Simulation summary

[LAK on r²SCAN geometries] amorphous InGaZnO4, In atom (bonded to 5 O; 3.05 Å from the defect) at an O vacancy holding two H (charge 0; as two H on metals; the missing O was bonded to 2 Ga and 1 Zn; nearest metals Ga at 1.9 Å, Zn at 2.1 Å, Ga at 2.5 Å, Ga at 3.1 Å and Zn at 3.4 Å) (remark: such values missed their lab check, which had only other elements; a learned potential made the glass): ¹¹⁵In NQCC (C_Q) = 132 MHz